Computed values

1. C4H7I2NSe2 (space group Cc): DFT (r2SCAN) (remark: without LO-TO splitting) top optical phonon 3170 cm-1
2. Y3LuC3 (space group Cc): SevenNet-l3i5 (machine-learned potential) (remark: without LO-TO splitting) top optical phonon 508 cm-1
3. LaZn2In (space group Cmcm): PET-OMat-S (machine-learned potential) (remark: without LO-TO splitting) top optical phonon 181 cm-1
4. Cs2LiRuC6N6 (space group Fm-3m): MACE-MPA-0 (machine-learned potential) (remark: without LO-TO splitting) top optical phonon 2156 cm-1